Calculated properties

Formula & Space group & System & Functional & Remark & Result \\
\hline
ScPtCuTl & F-43m & - & PBEsol & - & density of states within about 0.2 eV of the Fermi level 0.509 states/eV per atom; mean Fermi velocity 5.740 10⁵ m/s \\
C4H9N7 & P21/m & at p = 8 GPa & HSE06+D3(BJ) & doubtful & mean electron mass 3.53 m_e \\
Ca2TiSnPN3 & Pm & - & HSE06 & - & calculated band gap 0.85 eV \\
MnAl2TiO6 & R3 & - & HSE06 & not the ground state & energy of formation -2.89 eV/atom \\
Ti2HfVN4 & R3m & - & PET-OMat-S (machine-learned potential) & - & energy of formation -1.57 eV/atom \\
ordered Si0.5Sn0.5 & P63mc & - & PET-OMat-S (machine-learned potential) & - & bulk modulus 52 GPa \\
TiMo2Ru3 & P-6m2 & - & PBEsol & - & density of states within about 0.2 eV of the Fermi level 1.191 states/eV per atom \\
YInF6 & R-3 & - & PBEsol & - & volume 18.6 Å³/atom \\
RbNbS3 & Amm2 & - & PBEsol & - & density 3.868 g/cm³; mean distance to the nearest neighbour 2.495 Å; lattice constant a 4.662 Å; lattice constant b 6.962 Å; lattice constant c 7.263 Å; mean distance from the Rb site to its 11 nearest neighbours 3.433 Å \\
TaNi3 & P63/mmc & - & HSE06 & - & calculated band gap 0.00 eV \\
GeSb4Se7 & P-3m1 & +1% strain applied along the [1-100] axis & rev-vdW-DF2 & - & energy relative to the unstrained cell 0.552 meV/atom; uniaxial stress, positive in tension 0.690 GPa \\
ordered Sn0.5Ge2.5N4 & F-43m & - & HSE06 & - & density 6.797 g/cm³; mean distance to the nearest neighbour 1.955 Å; lattice constant a 8.341 Å; mean distance from the Ge site to its first shell of neighbours 1.986 Å \\
TiAl3-type Pd3In & I4/mmm & +3.6% shear strain between [100] and [001] & PBEsol+DMFT & - & calculated band gap 0.00 eV \\
PbCl2F3I & Cmce & at p = 0.5 GPa & HSE06+D3(BJ) & doubtful: this method may have relaxed the cell to another structure than the given one & calculated band gap 0.80 eV \\
Fe2TeSeS2 & Pm & - & MS2 & - & density of states within about 0.2 eV of the Fermi level 0.113 states/eV per atom \\
Ta4Mo2C3 & P3m1 & - & PET-OMat-S (machine-learned potential) & - & bulk modulus 246 GPa \\
MgLa2 & I4/mmm & - & PBEsol & - & elastic constant C13 26.99 GPa; elastic constant C33 33.91 GPa; elastic constant C44 26.93 GPa; Poisson's ratio (Hill average) 0.281; longitudinal speed of sound in a polycrystal 3.131 km/s; transverse speed of sound in a polycrystal 1.727 km/s \\
YNi2Mg3 & P6/mmm & - & r2SCAN-L & - & volume 18.3 Å³/atom \\
SrY2Se4 & P2/m & - & HSE06 & - & mean distance from the Se site to its first shell of neighbours 2.948 Å \\
monoclinic NbTe2 & C2/m & +0.75% uniaxial strain along [010] & r2SCAN & - & longest distance from Nb to its first shell of neighbours 2.931 Å; mean transverse strain -0.194 % \\
Ge4SiC & P3m1 & -1% biaxial strain in the (0001) plane & SG4 & - & volume 17.9 Å³/atom \\
W2Ru7Co & P3m1 & - & BEEF-vdW & - & density of states within about 0.2 eV of the Fermi level 0.913 states/eV per atom; spin polarisation near the Fermi level -2.88 %; largest spin moment on one atom 0.606 μB \\
IrAl2 & Fm-3m & - & SCAN+rVV10 & - & energy of formation -0.89 eV/atom \\
CdI2-type nickel dioxide & - & +0.8% strain applied along the [1-100] axis & HSE06+D3 & - & calculated smallest direct gap 2.791 eV; energy relative to the unstrained cell 0.750 meV/atom; uniaxial stress, positive in tension 2.930 GPa \\